DFT results

At the r2SCAN+rVV10, Reuss's bound at 300 K level, KNaTe (Pnma) shows a Reuss bulk modulus at 300 K from dispersion-corrected r2SCAN of 18.2 GPa.